the gas-phase reaction HN(CH3)2 → CH3NH + CH3 was studied in a collision-limit estimate on ωB97M(2)//PBE0-D3(BJ) with Lindemann falloff (remark: not checked against measurements), where its decadic logarithm of the maximum rate coefficient in s⁻¹ at 300 °C in 100 Pa of N2 equals -12.8.
the gas-phase oxidative addition Ru(chd)(CO)2 + H2 → RuH2(chd)(CO)2 (chd: 1,3-cyclohexadiene) was studied in transition-state theory with Eckart tunneling on ωB97M-V//ωB97X-D3(BJ) (remark: this method missed its lab check on rates; in ωB97M-V at 300 °C it's limited by collisions, so only an upper bound; a lower saddle may exist; overstated, as the saddle lies below the reactants; may be far slower at low pressure), where its log10 of the high-pressure-limit rate constant (cm³ molecule⁻¹ s⁻¹) at 100 °C equals -8.8, its log10 of the high-pressure-limit rate constant (cm³ molecule⁻¹ s⁻¹) at 200 °C equals -8.8, its log10 of the high-pressure-limit rate constant (cm³ molecule⁻¹ s⁻¹) at 300 °C equals -8.9 and its log10 of the high-pressure-limit rate constant (cm³ molecule⁻¹ s⁻¹) at 400 °C equals -9.1.